Calculated properties

Task: estimate the rVV10 result for Si₂SSe₃ [No. 12] (C2/m order with 0% unlike pairs).
Answer: total-energy difference E − E(ordered Cm) -0.407 meV per atom

Q: What does HSE06 give for AlSc₃ [No. 123] (on the lattice of Pu3Al)?
A: The N(E) within ~0.4 eV of EF is 1.043 states/eV per atom.

Task: estimate the PBEsol result for GaAgGeSe₄ [No. 82].
Answer: hole effective mass mh* harmonically averaged over directions 0.243 m_0, Hill-averaged shear modulus GH 19.88 GPa, modulus of elasticity (Hill average) 50.43 GPa, elastic stiffness coefficient c11 51.23 GPa and elastic stiffness coefficient c12 23.31 GPa

Q: What does PBEsol give for Al4N3P [Cm] (on the lattice of Ga4N3P)?
A: The median of the energy distribution of optical transitions is 6.098 eV.

Task: estimate the HISS+SOC result for rubidium uranate [No. 139].
Answer: calculated lowest direct band-gap energy E_dir 4.572 eV

Task: estimate the PBEsol result for Pd₈Cr [No. 139] (spins alternating (001) planes).
Answer: average volume per atom 14.3 A^3/atom

Task: estimate the HSE12s result for Zr₂HfSe₆ [No. 163] (+1% biaxial strain in the (0001) plane).
Answer: calculated lowest direct band-gap energy E_dir 1.724 eV

Task: estimate the PBEsol result for BaSb₄ [No. 14] (remark: without LO-TO splitting).
Answer: ω_max(Γ) 176 cm-1

Task: estimate the r2SCAN+D3(BJ) result for InSb₃S₂Te₄ [No. 6] (-2% biaxial strain in the (001) plane).
Answer: calculated lowest direct band-gap energy E_dir 0.858 eV

Task: estimate the HSE12s result for calcium manganite [No. 221] (remark: not the ground state).
Answer: largest atomic spin magnetic moment 2.693 μB
As measured, CaMnO3 (perovskite, Pnma) has an ordered moment of 2.7 μB (for Mn, 97% of Mn as Mn4+).

Task: estimate the PET-OMat-S (machine-learned potential) result for InNi₄ [No. 74].
Answer: frequency of the lowest Γ-point optical mode (negative values denote imaginary frequencies) 32.87 cm-1

Task: estimate the HSEsol result for Al₃RhZn₂ [No. 166] (at 10 GPa).
Answer: average volume per atom 14.2 A^3/atom